Calculations on LiNi3O6 in #12 with DFT-r2SCAN yield a volume per atom of 9.9 A^3/atom.